At the anisotropic Eliashberg theory in r²SCAN level, Y2Tc3Si in No. 194 (spin-orbit: if heavy) shows an anisotropic Eliashberg Tc (r2SCAN, with any spin-orbit correction) of 1.6 K.
According to DFT-r2SCAN, the (101) surface of SiS2 in I-42d has a surface formation energy of 0.3 J/m2.